Computed values

TiNb in R-3m, rhombohedral / DFT-PBE / volume 18 Å³ per atom
silicon dioxide in Ima2, orthorhombic, -1.6% biaxial strain in the (001) plane / WC / effective mass of electrons 0.60 mₑ [observed: SiO2 (amorphous): electron mass = 0.5 m_e (film, tunnelling effective mass, thermally grown thin oxide, Fowler-Nordheim tunnelling)]
Sr2AlVO6 in P4/mmm, tetragonal / PET-OMat-S (machine-learned potential) / volume 11 Å³ per atom
InAlP2 in P-4m2, +1% uniaxial strain along [110], other dimensions held / PET-OMAD-S+D3(BJ) (machine-learned potential) (remark: without LO-TO splitting) / highest-frequency Γ mode without LO–TO splitting 420 1/cm
Hf2GeSiO8 in I-4m2, on the lattice of Hf2SnSiO8 / DFT-PBEsol / single-crystal elastic constant C44 85.35 GPa / Voigt-Reuss-Hill Poisson ratio ν_VRH 0.286 / longitudinal wave velocity of the polycrystalline aggregate 6.394 km/s / speed of sound (shear waves, polycrystal) 3.498 km/s / Debye temperature (elastic) 508.4 K
omega-titanium, +1.6% biaxial strain in the (11-20) plane / MACE-MPA-0 (machine-learned potential) (remark: without LO-TO splitting) / highest-frequency Γ mode without LO–TO splitting 170 1/cm
Pb2SnTiO6 in P4/mmm, tetragonal / PBE+U / theoretical energy band gap 2.2 eV
WNbCSi in R3m, +1.2% biaxial strain in the (0001) plane / DFT-r2SCAN / volume 14 Å³ per atom